Crystal  Space group  Functional  Result
C$_2$H$_2$Cl$_2$N$_2$PbS$_2$  P2$_1$2$_1$2$_1$  r2SCAN+rVV10  electron mass (along c) 3.4 m_e; electron mass (along b) 8.6 m_e; electron mass (along a) 9.9 m_e
La$_2$Zn$_3$In$_3$ intermetallic  Pmmm  r²SCAN  resistivity times mean free path along worst axis 27.9 ×10⁻¹⁶ Ω m²